Simulation summary

| Compound | Symmetry | Theory | Density of states N(E) averaged over approximately EF ± 0.2 eV [states/eV per atom] |
|---|---|---|---|
| Sc4As3S | Cmmm, no. 65 | LDA | 0.229 |